r2SCAN gives hexagonal Ti-Cu-Al compound TiCuAl (P6_3/mmc, #194) (remark: doubtful) an intrinsic resistivity at 300 K of 63.1 μΩ cm.
HSE06 gives orthorhombic Lu-Mn-Co compound Lu2MnCo2 (Immm, #71) (remark: doubtful: it relaxed to a cell whose proportions differ from the given one's by over 8%) an average volume per atom of 19.9 Å^3/atom.
mBEEF gives tetragonal GeSiC2 (P-4m2, #115) (+2% (001) biaxial strain) a calculated band gap of 2.14 eV.
PET-MAD-S 1.6 (machine-learned potential) predicts that tetragonal Ir-Cu compound IrCu8 (I4/mmm, #139) has an average volume per atom of 11.8 Å^3/atom.
r²SCAN+rVV10 gives tetragonal Rh2LiSi2 (rhodium lithium silicide) (P4/mbm, #127) an average volume per atom of 13.3 Å^3/atom.
r2SCAN predicts that trigonal SrAg2Se2 (strontium silver selenide) (P-3m1, #164) has a bulk modulus B of 53 GPa.
r²SCAN0 predicts that alpha-Zn2V2O7 (+1% (001) biaxial strain) has a calculated band gap of 5.11 eV.
r2SCAN gives Al6MoWCo4 (I4/mmm) a magnetic moment of 0.17 μB per atom.
r²SCAN+D3(BJ) gives BeHF (I212121) (-3% biaxial strain in the (100) plane) an ε(0) of 3.7.
r2SCAN gives rhombohedral Ca3LaY3O9 (calcium lanthanum yttrium oxide) (R3, #146) a conduction-band effective mass of 0.54 m0.
PBEsol predicts that tetragonal Ba-Zn-Ga compound BaZnGa3 (I-4m2, #119) has a bulk modulus B of 55 GPa.
GFN1-xTB (tight binding) predicts that orthorhombic NbSi3CGe3 (Pmm2, #25) has a bulk modulus B of 87 GPa.